First-principles data

## ZnS [F-43m], perfect screw dislocation, Burgers vector 1/2⟨110⟩, line along ⟨110⟩, core structure: shuffle set, in the middle of a six-membered ring, dipole array with cores 19 Å apart
dielectric-dependent r2SCAN hybrid on r2SCAN geometries results
remark: not checked against measurements
dislocation line energy (core + elastic): 0.616 eV/Å

## cubic AlAs [F-43m, #216], Frank partial of interstitial type, Burgers vector 1/3⟨111⟩, line along ⟨110⟩, fault plane (111), lowest core structure found, dipole array with cores 19 Å apart
HSE06 on r2SCAN geometries results
remark: not checked against measurements; the cell has little or no gap, so it may not be converged; a split core, whose energy depends on the cell
average line energy of the Al- and As-terminated dislocation cores, sum of core, elastic strain and fault terms: 1.016 eV/Å

## GaP [F-43m], 90° Shockley partial, Burgers vector 1/6⟨112⟩, line along ⟨110⟩, glide plane (111), core structure: glide set, with the single-period reconstruction, dipole array with cores 19 Å apart
dielectric-dependent r2SCAN hybrid on r2SCAN geometries results
remark: not checked against measurements; the cell has little or no gap, so it may not be converged
average line energy of the Ga- and P-terminated dislocation cores, sum of core, elastic strain and fault terms: 0.703 eV/Å

## cubic BP [F-43m, #216], Lomer edge dislocation, Burgers vector 1/2⟨110⟩, line along ⟨110⟩, glide plane (001), core structure: 5/7 ring, dipole array with cores 15 Å apart
dielectric-dependent r2SCAN hybrid on r2SCAN geometries results
remark: not checked against measurements; the crystal between the cell's cores is strongly sheared
E_core + E_el per unit length, mean of B and P cores: 2.020 eV/Å

## cubic InP [F-43m, #216], Frank partial of vacancy type, Burgers vector 1/3⟨111⟩, line along ⟨110⟩, fault plane (111), lowest core structure found, dipole array with cores 18 Å apart
dielectric-dependent r2SCAN hybrid on r2SCAN geometries results
remark: not checked against measurements; a split core, whose energy depends on the cell
average line energy of the In- and P-terminated dislocation cores, sum of core, elastic strain and fault terms: 0.808 eV/Å

## cubic V [Im-3m, #229], ⟨100⟩ edge dislocation, Burgers vector ⟨100⟩, line along ⟨011⟩, glide plane (011), dipole array with cores 19 Å apart
RPBE on PBEsol geometries results
remark: not checked against measurements
dislocation line energy (core + elastic): 1.053 eV/Å

## hexagonal AlN [P63mc, #186], basal 90° Shockley partial, Burgers vector 1/3⟨1-100⟩, line along ⟨11-20⟩, glide plane (0001), lowest core structure found, dipole array with cores 14 Å apart
HSE06 on r2SCAN geometries results
remark: not checked against measurements; a split core, whose energy depends on the cell
average line energy of the Al- and N-terminated dislocation cores, sum of core, elastic strain and fault terms: 1.593 eV/Å

## cubic ZnTe [F-43m, #216], 90° Shockley partial, Burgers vector 1/6⟨112⟩, line along ⟨110⟩, glide plane (111), lowest core structure found, dipole array with cores 20 Å apart
HSE06 on r2SCAN geometries results
remark: not checked against measurements; the cell has little or no gap, so it may not be converged
average line energy of the Te- and Zn-terminated dislocation cores, sum of core, elastic strain and fault terms: 0.449 eV/Å